According to LAK on r2SCAN geometries, an O atom (bonded to 2 Ga and 1 Zn; 3.65 Å from the defect) at interstitial H (charge -1; as a hydroxyl; nearest metals Ga at 2.4 Å, Zn at 2.5 Å, Ga at 2.6 Å, Zn at 2.6 Å and Zn at 3.0 Å) in low-density amorphous structure of InGaZnO₄ at 5.24 grams per cubic centimetre (remark: such values missed their lab check; a learned potential made the glass; metals trap two of the electrons, and in HSE06 such forms are almost never as stable as charge +1; includes a lasting rearrangement of the glass) has a ¹⁷O quadrupole coupling constant (C_Q) of 5.28 MHz.